Computed values

* ordered ferroelectric hafnium zirconate, Sb diffusing interstitially, +5 charge state: r2SCAN meta-GGA (remark: The r2SCAN search in the smaller supercell gave a path whose top lies 0.3 eV above this path's highest saddle in that same cell; In r2SCAN the search met a form with two or more host atoms on other elements' sites, 2.4 eV under the path's top) (0 1 0) in-plane migration barrier 2.74 eV, migration barrier ΔEm in all three dimensions (upper limit) 3.75 eV
* monoclinic ZrO2 [P21/c], Ti on Zr's site next to a vacancy of Zr: HSE06 hybrid DFT (remark: the host may rearrange around Ti_Zr–v_Zr(0); Ti_Zr–v_Zr can rearrange into a lower defect) metastable trap level Et − Ev (0/-) 1.98 eV, metastable trap depth Ec − Et (0/-) 3.22 eV
* orthorhombic NbTe2 (niobium(IV) telluride) [Fmm2]: r2SCAN+rVV10 IE (monolayer) 5.19 eV, monolayer EA 5.10 eV, M_tot (monolayer) 1 μB per formula unit, layer thickness d (between outermost atomic centres) 3.66 Å, bulk interlayer spacing 7.09 Å, min. interlayer contact length 3.91 Å
* monoclinic Bi2Se3O10(110) surface [C2/c], top layer a half-occupied layer of O, then O and Se, from the bulk band edges: r2SCAN meta-GGA conduction band minimum below the vacuum level 3.2 eV
* Mg4P6N12S [I-43m], Al on Mg's site, in the growth that favours it most: r2SCAN with HSE06 band edges defect formation energy at the valence band maximum (q = +1) -2.69 eV, defect formation energy at the valence band maximum (q = 0) 2.77 eV, defect formation energy at the valence band maximum (q = -1) 7.96 eV, defect formation energy at the valence band maximum (q = -2) 14.36 eV, defect formation energy at the valence band maximum (q = -3) 20.48 eV
* CaScO(BO3) [Pnma], (010) surface, ending in half a plane of CaScO(BO3) over CaScO(BO3): r2SCAN meta-GGA specific surface energy 0.9 J/m^2
* α-aluminum(III) oxide [R-3c], C–La complex (C_Al–La_Al): r2SCAN meta-GGA (remark: C_Al–La_Al(-3) has rearranged away from the named sites) trap level Et − Ev (2-/3-) 5.60 eV
* YRu2 [P63/mmc], Ru and Y on each other's sites, charge: 0: r2SCAN meta-GGA defect formation energy E_form of a closely spaced antisite pair 3.15 eV